At the transition-state theory on optB88-vdW//r²SCAN+rVV10 level, the reaction [C6H5N]H* + Hf(NMe2)4 → [C6H5N]Hf(NMe2)3* + HNMe2 (Hf(NMe2)4 = tetrakis(dimethylamido)hafnium) at a full inhibitor layer of aniline (bound by aniline + OH* → C6H6N* + H2O; 2.3 per nm²), less one molecule per cell, on hydroxylated monoclinic ZrO2(-111), with 4.5 bridging OH per nm² (1.33 nm² cell, gas at 10 Pa) (remark: not checked against measurements; from a constrained structure, not a true saddle; the top may be a constrained point on the way into the layer; with estimated vibrations) shows a log10 of the rate constant from the adsorbed state in s⁻¹ at 250 °C of 4.8.
At the RPBE//r²SCAN+rVV10 level, the removal of one surface atom as CO2(g) on 4H-SiC(0001), with one H on each top Si atom, after adsorbing 6.1 O per nm² (0.98 nm^2 surface supercell) (remark: not checked against measurements; a rebuilt layer, which a real surface needn't reach; an upper bound; on the hexagonally stacked one of this polytype's two terraces; this coverage is unstable against its neighbours, or a lower structure was missed) shows an E_removal (easiest site found, any ligands from the surface) of 5.65 eV.
According to r2SCAN, an In atom (neighbours O at 2.10, 2.11, 2.12, 2.14 and 2.15 Å; nearest metal Ga at 2.93 Å; 4.26 Å from the defect) at an O vacancy holding two H (charge +1; as two H on metals; the missing O was bonded to 1 In and 2 Ga; nearest metals Ga at 1.8 Å, In at 2.4 Å, In at 3.1 Å, Ga at 3.3 Å and Ga at 3.4 Å) in amorphous InGaO_x (In/Ga = 1/2) (remark: a learned potential made the glass; this form is never the stable one in HSE06) has a spin-up minus spin-down s-electron count in the atomic PAW sphere of 0.001 electrons, an on-site p spin magnetisation within the PAW radius of 0.001 electrons and a d-orbital spin population in the atom's PAW sphere of 0.001 electrons.
At the transition-state theory on HSE06-D3(BJ)//r²SCAN+rVV10 level, the reaction C3H9Si* + H2 → C3H10Si + H* at a full inhibitor layer of (dimethylamino)trimethylsilane (bound by SiMe3(NMe2) + H* → SiC3H9* + C2H7N; 2.7 per nm²) on native oxide of tungsten, modeled as amorphous WO₃ with 4.1 OH per nm² (1.46 nm² supercell, gas pressure 10 Pa) (remark: r2SCAN+rVV10 missed its lab check on layers' densities and losses; one patch of a glass that a learned potential made) shows a log10 of the desorption rate constant of the gaseous product in s⁻¹ at 250 °C of 12.7.
At the DD-r²SCAN level, a Fe-for-B substitution (Fe_B) in cubic boron nitride (F-43m, No. 216) (lowest-energy structure taken separately for each charge) (remark: not checked against measurements) shows a transition level ε(+1/0) measured from the VBM of 1.45 eV, a ∂(ε(+1/0) − E_VBM)/∂P of 17 meV/GPa and a linear pressure coefficient of E_CBM − ε(+1/0) of -14 meV/GPa.
According to PBEsol, La–Ti co-doped polar o-phase ZrO₂ (Pca2_1) with La on 6.25% and Ti on 3.12% of cation sites, compensated by vacancies on 1.56% of O sites (unstressed, one Zr₂₉La₂TiO₆₃ special quasi-random structure, single-domain, long axis labelled 1, positive 3 along the polarization relative to the fluorite parent phase) (remark: not checked against measurements) has a second-order elastic constant C44 of 73 GPa, a second-order elastic constant C55 of 65 GPa and a second-order elastic constant C66 of 98 GPa.
At the RPBE level, Co on Ni(111) in pseudomorphic registry (remark: the same calculation in r2SCAN+rVV10 missed its lab check on wetting; the program warned about an electronic state) shows a ΔE_f (ML 1) per atom vs. unstrained bulk metal, negative for wetting of 0.10 eV, an energy cost per atom of growing monolayer 2 from strain-free bulk metal of -0.08 eV, an energy cost per atom of growing monolayer 3 from strain-free bulk metal of 0.04 eV, a change in surface free energy from the first ML at 0 K, with the metal chemical potential set to the bulk metal of 0.31 J m⁻² and an E_b per atom at 1 ML vs. free atoms (positive = bound) of 4.25 eV.
At the PBE0-D3(BJ)//ωB97X-D3(BJ) level, the gas-phase ion-pair formation e⁻ + SiH2(SiMe3) → SiH(SiMe3)⁺ + H⁻ + e⁻ (remark: not checked against measurements) shows a minimum energy thermochemically required for the reaction at 0 K of 9.83 eV.
According to r²SCAN-D4//ωB97X-D3(BJ), the gas-phase dissociative ionization e⁻ + Al(allyl)3 → Al(allyl)2⁺ + allyl + 2 e⁻ (remark: not checked against measurements) has a minimum energy thermochemically required for the reaction at 0 K of 8.26 eV.
According to r²SCAN+rVV10, the etch step (*O)SiF3 + CH2F2(g) → *OCH2F + SiF4(g) (CH2F2 breaking the last Si-O back bond; once the site has reacted with 2 HF) on α-cristobalite SiO2(101) with 4.9 single silanols per nm² (1.63 nm² cell) (remark: charges from the smooth valence density) has a net Bader charge on the Si atom involved in the reaction at the transition state of 3.32 e, a net Bader charge on the O atom involved in the reaction at the transition state of -1.50 e, a net Bader charge on the C atom involved in the reaction at the transition state of 0.77 e and a net Bader charge on the F atom involved in the reaction at the transition state of -0.83 e.
At the LDA level, rutile TiO2 ((100) film at 0% biaxial strain, space group P42/mnm, the ideal rutile cell's axes, single domain at 0 K and fixed strain) (remark: the same calculation in r2SCAN+rVV10 missed its lab check; undoped rutile TiO2 comes out much too soft) shows a through-thickness large-signal dielectric constant κ for a ±1 MV/cm field swing of 176, an out-of-plane induced polarization at 1 MV/cm of 15.52 μC cm⁻² and a capacitive energy density at 1 MV/cm (E ⊥ film plane) of 7.35 J/cm³.
At the RPBE//PBE0-D3(BJ) level, the gas-phase reaction SiI3OCH3 → SiHI3 + HCHO (remark: not checked against measurements) shows a heat of reaction, ΔH, at 298 K of 146.4 kJ mol⁻¹.
According to r²SCAN+rVV10//rev-vdW-DF2, the SiCH₃* + H* -> CH₄* + Si* step on the Cu(111) slab (remark: the same calculation in rev-vdW-DF2 missed its lab check; only an estimate, as no saddle converged) has an activation barrier from reactants adsorbed at infinite separation of 2.05 eV.
At the HSE06 on r²SCAN+rVV10 geometries level, rock-salt MgO with 8 Be for Mg in 16 formula units (one quasi-random cell, stress-free) (remark: not checked against measurements; the rock-salt cell is probably only metastable) shows a total energy referenced to 0.5 NaCl-type MgO plus 0.5 wurtzite-type BeO of 462.1 meV per formula unit.
According to scalar-relativistic Hartree-Fock, an isolated neutral Cr–Te atom pair (lowest-lying state found, measured from the free-atom dissociation limit) (remark: not checked against measurements) has an E_int at R = 0.7 Å of 641.8 eV, an E_int at R = 0.8 Å of 404.4 eV, an E_int at R = 0.9 Å of 266.5 eV, an E_int at R = 1 Å of 178.3 eV, an E_int at R = 1.1 Å of 118.6 eV and an E_int at R = 1.2 Å of 78.18 eV.
At the RPBE level, NiAs-type nickel bismuthide shows a lattice parameter along the a axis of 4.223 Å and a unit-cell parameter c of 5.305 Å. Measurements on it find a = 4.07, c = 5.35 Å (NiAs type).
At the RPBE//rev-vdW-DF2 level, the reaction Hhfac* → hfac* + H* on Ir(211) (Hhfac: hexafluoroacetylacetone (enol), hfac: hexafluoroacetylacetonate) shows a forward activation barrier from the adsorbed reactant of 1.07 eV and an E_a,app (from the gas-phase reactant) of 0.30 eV.
According to HSE06 on r²SCAN geometries, a Ga atom (bonded to 4 O; to 5 O without the defect; 3.41 Å from the defect) at interstitial H (charge +1; as a hydroxyl; nearest metals In at 2.7 Å, In at 2.7 Å, In at 2.8 Å, In at 3.2 Å and Ga at 3.4 Å) in amorphous In-Ga-Zn oxide (In:Ga:Zn = 2:1:1) (remark: such values missed their lab check; a learned potential made the glass) has a gallium-71 quadrupolar coupling C_Q of 11.9 MHz.
According to ωB97M-V//ωB97X-D3(BJ), the gas-phase dissociative ionization e⁻ + Pt(MeCp)Me2 → PtMe2⁺ + MeCp + 2 e⁻ (remark: not checked against measurements) has a minimum energy thermochemically required for the reaction at 0 K of 10.64 eV.
According to r2SCAN, an interstitial B atom (Bᵢ) in zinc-blende Si₀.₅Ge₀.₅ (F-43m, No. 216) (ordered compound, not a random alloy, M_tot(q = +1) = 0 μB, M_tot(q = 0) = 1 μB, q = 0 in a local, not global, energy minimum) (remark: one charge is never the lowest (negative U); the carrier changes its orbital on the way; from an extrapolated curve; such barriers missed their lab check, and real ones can be far lower) has a classical electron capture barrier at charge +1 from the configuration coordinate diagram of 0.03 eV.
According to r²SCAN+rVV10, wurtzite AlN with Ca on 8.33% of the cation sites and Si on 8.33% of the cation sites ((0001) film at +1% biaxial strain, one quasi-random Al40Ca4Si4N48 cell, single domain) has a frozen-ion piezoelectric constant e33 of -0.39 C/m2, an internal-strain contribution to the piezoelectric constant e33 of 2.11 C/m2 and a C33 at fixed internal atomic coordinates of 433 GPa.
According to rev-vdW-DF2//r²SCAN+rVV10, the reaction AlMe3 → AlMe2* + Me* (AlMe3 = trimethylaluminium) on a-Al₂O₃ (7.2 OH/nm²) (simulation cell cross-section 1.11 nm²) (remark: not checked against measurements; one patch of a glass that a learned potential made; other bonds change too; the slab has a lower form) has a ΔE_rxn (separated reactants → adsorbed products, surface annealed) of -1.71 eV.
At the harmonic transition-state theory on optB88-vdW//rev-vdW-DF2 level, the reaction HCHO* → HCO* + H* on Ru/Si-terminated CsCl-type RuSi(110) (remark: the same calculation in rev-vdW-DF2 missed its lab check on barriers) shows a log10 of the forward rate constant in s⁻¹ at 200 °C of 6.7, a log10 of the forward rate constant in s⁻¹ at 300 °C of 7.8, a log10 of the forward rate constant in s⁻¹ at 400 °C of 8.5, a common logarithm of the rate constant of the back reaction in s⁻¹ per site, at 300 °C and unit coverages of 8.3 and a log10 of the reactive sticking coefficient at 300 °C of -1.0.
According to r2SCAN, a defect pair of an interstitial H atom and an interstitial F atom (Hᵢ–Fᵢ) in monoclinic indium gallium zinc oxide (P2/m, No. 10) (Ga and Zn ordered in rows, charge 0, C1 symmetry, local vibrational mode: the highest of 6, mainly a stretch of O-H) has a harmonic frequency shift on replacing the defect's hydrogen with deuterium of -987.5 cm⁻¹, a harmonic H/D frequency ratio with the defect's H replaced by D of 1.374 and a harmonic isotopic shift on replacing ¹⁶O with ¹⁸O at a site 0.97 Å from the defect's H of -11.8 cm⁻¹.